First-principles data

DFT-HSE06 gives a W atom occupying a Ga lattice site (WGa) in wurtzite GaN [#186] (charge +2, spin 1/2, about Cs symmetry, nucleus: Ga with 4 N at 1.92 to 2.01 Å, 3.23 Å from the atom with the most spin) a quadrupole coupling eQVzz/h of ⁶⁹Ga of 24.9 MHz, a field-gradient asymmetry η of 0.38, a net spin on the atom (in its Voronoi cell) of 0.015 electrons, a net s spin on the atom (in its PAW sphere) of 0.007 electrons, a net p spin on the atom (in its PAW sphere) of 0.010 electrons and a net d spin on the atom (in its PAW sphere) of 0.002 electrons. DD-PBE0 on HSE06 geometries gives Sr on Ga's site in β-Ga2O3 [C2/m] (charge 0, spin 1/2, on the Ga site with 6 O at a mean 2.00 Å, about C1 symmetry, nucleus: Ga with 4 O at 1.82 to 1.86 Å, 2.92 Å from the atom with the most spin) (remark: a lower, rearranged state exists) a quadrupole coupling eQVzz/h of ⁶⁹Ga of 12.7 MHz and a net spin on the atom (in its Voronoi cell) of -0.005 electrons.